[PBEsol] half-Heusler HfPtGe (space group F-43m): hole mass (harmonic mean over directions) = 0.324 m_e, shear modulus (Hill average) = 65.98 GPa, Young's modulus (Hill average) = 174.6 GPa, elastic constant C11 = 226.6 GPa, elastic constant C12 = 133.3 GPa
[r2SCAN+rVV10] In₄GaP₂Sb₃ (space group #8) (remark: doubtful: the gap is so narrow that the bands may be inverted): hole mass (harmonic mean over directions) = 0.058 m_e